## an isolated pair of neutral Cr and Bi atoms, lowest electronic state found
scalar-relativistic r2SCAN results
energy of the next electron configuration found above the lowest (2.2 Å apart): 0.88 eV
energy of the next electron configuration found above the lowest (2.4 Å apart): 0.69 eV

## fluorinated β-Ga2O3(010), with 11.6 F per nm², ligand transfer F* + SiBr4 → Br* + SiFBr3, which hands Br to a top Ga atom (originally bonded to 3 F and 2 O), 1.37 nm² cell
ωB97M-V//r2SCAN+rVV10 results
remark: not checked against measurements; the surface is metastable, as it has a lower form
adsorption energy before reaction (negative if bound): -0.86 eV
reaction energy (from the separated reactants to the separated products): -0.95 eV
reaction energy (from the separated reactants to the adsorbed products, before desorption): -1.63 eV
desorption energy of the gaseous product: 0.69 eV
reaction energy (from the separated reactants to the separated products, in the surface's lowest form found): -1.12 eV

## rutile titanium dioxide, Se(O) defect
r²SCAN results
Bader charge of the Se atom (defect charge +6): 2.06 e
Bader charge of the Se atom (defect charge +4): 1.19 e
Bader charge of the Se atom (defect charge 0): -0.68 e

## gaseous FeS2, name: iron disulfide
B2GP-PLYP-D3(BJ)//ωB97X-D3(BJ) results
remark: not checked against measurements; a ground state's spin is unsure
vertical ionization energy: 9.33 eV
adiabatic ionization energy (the cation is rearranged): 7.10 eV
vertical electron affinity: 3.04 eV
adiabatic electron affinity: 3.65 eV

## cubic boron nitride, Vac(N) defect, charge +2, spin 1/2, about Td symmetry, nucleus: N with 4 B at 1.54 to 1.57 Å, 3.78 Å from the atom with the most spin, mean of 12 alike
r2SCAN on HSE06 geometries results
quadrupole coupling eQVzz/h of ¹⁴N: 0.14 MHz
net spin on the atom (in its Voronoi cell): 0.002 electrons

## the gas-phase reaction BH2OC(CH3)(CHC(CH3)(O)) → BHOC(CH3)(CHC(CH3)(O)) + H
a collision-limit estimate on r2SCAN-D4//PBE0-D3(BJ) with Lindemann falloff results
remark: not checked against measurements
log10 of an upper bound on the rate constant in s⁻¹ (300 °C, in 100 Pa of N2): -4.9

## hexagonal gallium nitride (space group P6₃mc), IDB* configuration of the (101̄0) inversion domain boundary, under 2% compressive biaxial strain in the plane, repeated every 31 Å
TASK on r2SCAN geometries results
remark: not checked against measurements; a shift away from the gap comes only from the repetition
calculated band gap narrowing: -0.014 eV
valence band edge relative to the perfect crystal's: -0.005 eV
conduction band edge relative to the perfect crystal's: 0.009 eV

## gas-phase reaction [InBr3]2 → 2 InBr3
ωB97M-V//PBE0-D3(BJ) results
dissociation enthalpy at 298 K: 110.6 kJ/mol
Gibbs energy of reaction at 298 K and 1 bar: 59 kJ/mol
Gibbs energy of reaction at 500 K and 1 bar: 21 kJ/mol
Gibbs energy of reaction at 700 K and 1 bar: -17 kJ/mol

## elementary step CH₃CH₂C* → CH₃CHC* + H* on the N-terminated (101̄1) surface of ε-phase TaN
r2SCAN+rVV10//rev-vdW-DF2 results
remark: the same calculation in rev-vdW-DF2 missed its lab check; the barrier may be too low, as DFT didn't follow the whole path
activation barrier from the adsorbed reactant: 0.59 eV

## argon–rubidium neutral-atom pair in isolation, lowest electronic state found, relative to the separate atoms
scalar-relativistic r2SCAN results
remark: not checked against measurements
interaction energy (1.8 Å apart): 10.66 eV
interaction energy (2 Å apart): 5.565 eV
interaction energy (2.2 Å apart): 2.844 eV
interaction energy (2.4 Å apart): 1.430 eV
interaction energy (2.6 Å apart): 0.714 eV
interaction energy (2.8 Å apart): 0.360 eV

## the reaction CCHCHCHC* + O* → CCHCCHC* + OH* on Ni(111)
r2SCAN+rVV10//rev-vdW-DF2 results
remark: the same calculation in rev-vdW-DF2 missed its lab check; a much lower path may exist
activation barrier from the separately adsorbed reactants: 1.89 eV

## bimolecular gas-phase exchange WOCl₄ + AlI₃ → WOCl₃I + AlClI₂
r2SCAN-D4 on a saddle from the learned potential OrbMol-v2 results
remark: not checked against measurements; DFT didn't confirm this saddle
transition-state electronic energy relative to the separated reactants (singlet path): -12.1 kJ/mol

## cubic gallium arsenide (space group F4̄3m), Sb_Ga at the (110) APB, after sliding sideways from the ideal structure, charge 0
r2SCAN (VASP) results
relaxation volume (far from the fault): 20.9 Å³

## adsorbed NH on the clean (001) surface of C54-TiSi₂, coverage 0.64 per nm², intact
optB88-vdW results
remark: not checked against measurements; may include a relaxation of the slab itself; the thin slab distorts; the surface is metastable, as it has a lower form
adsorption energy (negative if bound): -5.61 eV

## α-tin monoxide (space group P4/nmm), Agᵢ defect
HSE results
remark: a lower state may be missing; this method missed its lab check
highest stable charge: 1 e
lowest stable charge: 0.00 e

## the aqueous cleavage of the Ge-H bond of GeH(GeH3)2-H (a cluster model of germanium) by F⁻ with NH4⁺, 3 further explicit waters, etchant at 1 mol/L, its parts already together, direct path with no adduct
ωB97M-V/SMD//B3LYP-D4 results
remark: this method missed its lab check
electronic energy of the reactant complex relative to the separated reactants: -29.6 kJ/mol
electronic energy of the transition state relative to the separated reactants (Ge-F forms, Ge-H breaks and H transfer): 112.5 kJ/mol
electronic energy of the product complex relative to the separated reactants: 13.6 kJ/mol